Nb on the Ta site (site 2 of 2) in 6R-tantalum disulphide (12.5% Nb) was studied in HSE06+D3(BJ) (remark: doubtful: the cells may differ in a second way, such as a distortion that only some of them made, so their differences needn't come from the stated change), where its DOS within ~0.4 eV of EF equals 0.360 states/eV per atom.
The neutral O interstitial in ordered Cs₀.₇₅Rb₀.₂₅Br [I4/mmm] (32-atom cell, from the pure elements) was studied in DFT-HSE06 (remark: doubtful: it includes the strain energy of another functional's geometry), where its formation enthalpy equals 1.25 eV.
Cl on the S site (site 4 of 6) in S6 Sb3 Sc1 [P2₁/m] (1 in 24) was studied in r2SCAN+D3(BJ) (remark: doubtful), where its c equals 11.54 Å.
N5 Zr6 [C2/m] was studied in DFT-PBEsol, where its bulk elastic modulus equals 229 GPa.
The (10-10) surface of AcOH [R-3m] (6.0 Å film) was studied in DFT (LDA), where its EA equals 2.62 eV.
Within BEEF-vdW, a (101̄0) slab of In3 Ir2 Ti3 [P6̄2m] (6.3 Å film) is found to have a DOS within ~0.2 eV of EF of 0.842 states/eV per atom.
A (100) slab of Al2 La1 Pd1 Pt1 [P4/nmm] (6.5 Å film) was studied in optB88-vdW, where its theoretical E_gap equals 0.00 eV.
Within DFT-PBEsol, Co12 Ta3 Ti1 [Immm] is found to have a DOS within ~0.4 eV of EF of 1.239 states/eV per atom, an electron spin polarization in an energy window around EF of -32.31 %, a Hill shear modulus of 103.4 GPa, a modulus of elasticity (Hill average) of 270.2 GPa, an ω_max(Γ) of the simulation cell of 274.2 1/cm and a maximum spin magnetic moment on a single atom of 1.045 Bohr magnetons.
S substituting for O in KTlO2 [R-3m] (1 in 26) was studied in DFT-HSE06, where its substitutional energy equals 1.51 eV.
A (100) slab of ordered ZnSe₀.₄Te₀.₆ [Imm2] (8.3 Å film) was studied in DFT-HSE06, where its theoretical minimum direct band gap equals 2.725 eV.
Within HSE12s, the (10-10) surface of PdNiSn2 [P-3m1] (13.9 Å film) (remark: doubtful) is found to have a WF of 4.22 eV.
Fe on the Ge site in Ge1 Hf2 [I4/mcm] (1 in 8) was studied in PET-OMat-S (machine-learned potential), where its substitutional energy equals 1.99 eV.
A (110) slab of Mn1 V3 [Fm3̄m] (8.2 Å film) was studied in DFT-r2SCAN, where its DOS within ~0.2 eV of EF equals 1.070 states/eV per atom.
A sheet of LaH2I [R-3m] (2 layers) was studied in r2SCAN+D3(BJ), where its theoretical minimum direct band gap equals 2.996 eV.
Ti3Co5Al2 [P4/mmm] was studied in BEEF-vdW, where its DOS within ~0.2 eV of EF equals 0.630 states/eV per atom, its electron spin polarization in an energy window around EF equals 32.48 % and its maximum spin magnetic moment on a single atom equals 1.005 Bohr magnetons.
Within PBEsol+SOC, Na on the Hf site in zircon-type hafnium(IV) silicate (25% Na) is found to have a total spin magnetic moment of the cell of 2.999 Bohr magnetons, a maximum spin magnetic moment on a single atom of 0.415 Bohr magnetons and a magnitude of the largest atomic orbital magnetic moment of 0.003 Bohr magnetons.